With r2SCAN+rVV10, we obtain for a 2-atom Ti cluster on bare wurtzite ZnO(10-10) (lowest form found, including any reaction with the surface) (remark: may include a change of the surface itself; an atom lies within the surface; it reacts with the surface, and a lower structure may well be missing) a shortest intracluster Ti–Ti distance of 3.28 Å and a m$_s$ of the cluster (Hirshfeld, net) of 0.0 Bohr magnetons.
Calculations on interstitial Pt ($\mathrm{Pt_{i}}$) in zinc-blende indium phosphide (F-43m, #216) (neutral, defect concentration 1 × 10²⁰ cm⁻³) with PBEsol (partly with r2SCAN force constants) + T-matrix and Boltzmann transport (remark: the same calculation in r2SCAN missed its lab check; from a small supercell, whose images affect the defect strongly; rough, as an atom is too loosely held to be harmonic) yield a κ$_L$ (300 K, massless defect, IFC perturbation only) of 13.9 W/(m·K).
Calculations on Ag on In's site in bixbyite In2O3 (Ia-3) (charge +1, spin 1/2, on the In site with 6 O at a mean 2.18 Å, about Ci symmetry, nucleus: Ag with 6 O at 2.04 to 2.24 Å, part of the defect and with the most spin) with PBEsol on HSE06 geometries yield a site spin magnetisation (Voronoi-cell integration) of 0.284 electrons.
Calculations on an O atom (bonded to 2 In, 1 Ga and 1 Zn; 2.76 Å from the defect) at an O vacancy holding two H (charge 0; as two H on metals; the missing O was bonded to 1 In and 2 Ga; nearest metals Ga at 2.0 Å, In at 2.1 Å, Ga at 2.5 Å, In at 3.0 Å and Ga at 3.4 Å) in amorphous In-Ga-Zn oxide (In:Ga:Zn = 2:3:1) with LAK on r2SCAN geometries (remark: such values missed their lab check; a learned potential made the glass) yield a ¹⁷O quadrupolar coupling constant C_Q of 4.48 MHz.
Calculations on CH$_3$CH$_2$OH* dissociation to CH$_3$CH$_2$O* + H* on O/Mo(110) with 10.7 O atoms/nm² (simulation cell of 1.12 nm² in the surface plane) with harmonic transition-state theory on r2SCAN+rVV10//rev-vdW-DF2 (remark: the same calculation in rev-vdW-DF2 missed its lab check on clean surfaces' barriers; the layer has a lower arrangement that the search missed; any barrier to entering the layer is left out) yield a log10 of the reactive sticking coefficient at 300 °C, neglecting site blocking by the layer of 0.0.
Calculations on CH$_3$CH$_2$I* dissociation to CH$_3$CHI* + H* on Cl/Rh(111) with 6.0 Cl atoms/nm² (simulation cell of 1.01 nm² in the surface plane) with RPBE//rev-vdW-DF2 (remark: not checked against measurements) yield a reaction energy with each species adsorbed separately of 0.85 eV.
With rev-vdW-DF2//r2SCAN+rVV10, we obtain for the etch step (*As)2(*AsBr)GaBr → the surface without it + GaBr(g) (GaBr leaving; once the site has reacted with 1 Br2) on clean GaAs(110) surface (periodic slab with a lateral area of 1.35 nm²) (remark: not checked against measurements; it's only for a move to another site) an E(adsorbed products) − E(reactants), before desorption of 1.10 eV.
With r2SCAN+rVV10 with HSE06 band edges, we obtain for Bi on Al's site in In3AlAs4 (P-43m) (an ordered alloy) a ZPL for capture of a valence-band hole (initial charge state 0) of 0.65 eV, a relaxation energy for hole capture in charge state 0 of 0.10 eV and a PL FWHM (300 K, hole capture, initial charge 0) of 0.17 eV.
Calculations on the gas-phase dissociative electron attachment e⁻ + Ge(OH)(iPr-amd) → Ge(iPr-amd)⁻ (rearranged) + OH (iPr-amd: N,N'-diisopropylacetamidinato) with PBE0-D3(BJ)//ωB97X-D3(BJ) (remark: not checked against measurements) yield a reaction threshold energy from thermochemistry at 0 K of 3.80 eV.
Calculations on MgZnO2 (Pmc21) with Ge on 3.12% of the Zn sites (6.6×10²⁰ cm⁻³) (ordered alloy, periodic array of neutral dopants, at the undoped r2SCAN lattice, site symmetry m) with r2SCAN meta-GGA (remark: not checked against measurements; another form is close in energy, and other methods may prefer it) yield a mean bond distance between the germanium atom and its first neighbours of 2.151 Å, a minimum nearest-neighbor bond length d$_{min}$ of Ge of 1.954 Å, a longest bond distance from Ge to its first coordination shell of 2.734 Å, a shift of Ge away from its nominal lattice site of 0.12 Å, an average nearest-neighbor distance of the replaced atom in the undoped crystal of 1.982 Å and an average linear lattice strain if the cell were allowed to relax of 0.129 %.
With r2SCAN+rVV10, we obtain for Al adatom on freestanding monolayer 1T-SnS$_2$ (remark: depends on the cell's size; the adatom has sunk in, nearly as a split interstitial; the same atoms are lower as another defect; not checked against measurements) a formation energy for charge state q = 0, with μ_Al from face-centered cubic Al of 0.04 eV.
Calculations on N$_2$H$_4$* → 2 NH$_2$* on CO-precovered Ir(111) (7.8 CO/nm²) (simulation cell of 1.03 nm² in the surface plane) with RPBE//rev-vdW-DF2 (remark: the layer rearranges into a higher form than its reference, and a lower one may exist; the saddle is mainly another motion than the bond's breaking) yield a forward barrier E$_a$,fwd, referenced to the adsorbed reactant of 0.69 eV, a reverse activation energy relative to the separately adsorbed products of 1.39 eV and a transition-state energy relative to that on the clean surface, both referenced to the gas phase of 1.21 eV.